{"compound": "a-In–Ga–Zn–O with cation ratio In:Ga:Zn = 2:1:1", "system": "Ga atom (bonded to 4 O; 3.59 Å from the defect) at an O vacancy holding two H (charge 0; as two H on metals; the missing O was bonded to 3 In and 1 Zn; nearest metals In at 2.0 Å, In at 2.2 Å, In at 2.3 Å, Zn at 3.1 Å and Ga at 3.6 Å)", "method": "DFT-r2SCAN", "remark": "such values missed their lab check; a learned potential made the glass", "quadrupole coupling C_Q of ⁷¹Ga [MHz]": -8.3, "field-gradient asymmetry η": 0.35}
{"compound": "Cl/Ge(110)", "system": "reaction SiH2Cl2(g) + Cl* → H* + SiHCl3(g) (exchange with a surface group; the two bonds swap partners) at a surface Ge atom, in-plane supercell area 1.36 nm²", "method": "transition-state theory on r2SCAN+rVV10", "remark": "not checked against measurements; includes the strain of a crowded layer", "log10 of the rate of crossing the barrier in s⁻¹ (from the gas at 1 Torr, per free site, 300 °C)": -14.8, "log10 of the rate of crossing the barrier in s⁻¹ (from the gas at 1 Torr, per free site, 400 °C)": -12.5, "log10 of the rate of crossing the barrier in s⁻¹ (from the gas at 1 Torr, per free site, 500 °C)": -10.7, "log10 of the rate constant of crossing the barrier in s⁻¹ (from the adsorbed state, 300 °C)": -6.8, "log10 of the rate constant of crossing the barrier in s⁻¹ (from the adsorbed state, 400 °C)": -4.2, "log10 of the rate constant of crossing the barrier in s⁻¹ (from the adsorbed state, 500 °C)": -2.3}
{"compound": "second intermediate in the aqueous cleavage of the Si-Si bond of Si(OH)3-SiH3 (a cluster model of silicon) by HO2⁻ (keeping its O-O bond)", "system": "3 further explicit waters, etchant at 1 mol/L, associative path; at this point: with the bond broken and a new group on the center", "method": "ωB97M-V/SMD//B3LYP-D4", "intrinsic atomic orbital charge on the central Si [e]": 1.94, "intrinsic atomic orbital charge on the leaving Si [e]": -0.27}
{"compound": "the gas-phase dissociative electron attachment e⁻ + Ge(SH)4 → Ge(SH)3 + SH⁻", "method": "r2SCAN-D4//ωB97X-D3(BJ)", "remark": "not checked against measurements", "thermochemical threshold energy at 0 K [eV]": 0.71}
{"compound": "the aqueous oxidation of the Si-H bond of Si(BH3⁻)(SiH3)(OH)-H (a cluster model of silicon with boron) by H2O2", "system": "3 further explicit waters, etchant at 1 mol/L, one-step oxidation", "method": "ωB97M-V/SMD//B3LYP-D4", "remark": "this method missed its lab check", "electronic energy of the reactant complex relative to the separated reactants [kJ/mol]": -36.2, "electronic energy of the product complex relative to the separated reactants [kJ/mol]": -481.7}
{"compound": "I adsorbed on clean Ag(111), coverage 6.9 nm⁻²", "system": "0.86 nm² slab cell", "method": "r2SCAN+rVV10", "remark": "a rebuilt layer, which a real surface needn't reach; from a provisional projection", "mean ICOHP of the intact back bonds to Ag before the modification (lifted surface Ag bonded to 3 I of the added atoms) [eV]": -0.67, "mean ICOHP of the intact back bonds to Ag after the modification (lifted surface Ag bonded to 3 I of the added atoms) [eV]": -0.55}
{"compound": "amorphous HfO2 surface at a coverage of 6.7 F atoms per nm²", "system": "N atom (bonded to 2 H and C, and to Hf of the surface) of intact adsorbed aniline, adsorbed at an areal density of 0.84/nm²", "method": "HSE06 ΔSCF on r2SCAN+rVV10 geometries", "remark": "not checked against measurements; one small patch, and a learned potential made the glass; the surface is metastable, as it has a lower form", "core-level N 1s binding-energy shift (relative to N bonded to 2 H and C in gaseous aniline) [eV]": 1.36}
{"compound": "Mo(C2H4)Cp2Cl adsorbed on Mo(110)", "method": "rev-vdW-DF2", "remark": "some starts fell apart, so it may be short-lived", "net Bader charge on the adsorbate [e]": -3.24, "work function change on adsorption (one adsorbate per 1.75 nm²) [eV]": -0.98, "highest harmonic wavenumber of the adsorbate [cm-1]": 3086}
{"compound": "reaction COH* → OH* + C* on Si-terminated hexagonal MoSi2(10-11)", "method": "r2SCAN+rVV10//rev-vdW-DF2", "remark": "not checked against measurements", "reaction energy (each species adsorbed separately) [eV]": -1.75}
{"compound": "a 5-layer stack of WS2 in AbA BcB AbA CaC AcA stacking", "system": "sites lettered from the bottom, anions in capitals", "method": "DFT (LDA)", "remark": "not checked against measurements; the LDA lacks long-range dispersion", "interlayer binding energy (per interface) [meV/Å²]": 12.24}
{"compound": "amorphous SiO2 surface with an OH density of 4.1 nm⁻²", "system": "HfCl4 adsorbed on a full inhibitor layer of pivalic acid (bound by tBuCOOH + OH* → C5H9O2* + H2O; 2.8 per nm²), in-plane cell area 1.45 nm²", "method": "transition-state theory on optB88-vdW//r2SCAN+rVV10", "remark": "not checked against measurements; one patch of a glass that a learned potential made; the slab has a lower form; with estimated vibrations", "Arrhenius activation energy of molecular desorption (250 °C) [eV]": 1.17, "log10 of the rate constant of molecular desorption in s⁻¹ (150 °C)": 3.9, "log10 of the rate constant of molecular desorption in s⁻¹ (250 °C)": 6.6, "log10 of the rate constant of molecular desorption in s⁻¹ (350 °C)": 8.4}
{"compound": "the reaction CH3NHCH* → CH3NHC* + H* on Al/Co-terminated CoAl(110)", "method": "RPBE//rev-vdW-DF2", "remark": "not checked against measurements", "reaction energy (each species adsorbed separately) [eV]": -1.06}